According to LAK on r2SCAN geometries, an O atom (bonded to 1 Ga and 2 Zn at 1.82 to 1.92 Å) in underdense amorphous InGaZnO4 of density 5.53 g/cm³ (undefected host, quenched structure no. 6) (remark: such values missed their lab check; a learned potential made the glass) has a nuclear quadrupole coupling constant C_Q of ¹⁷O of -4.06 MHz.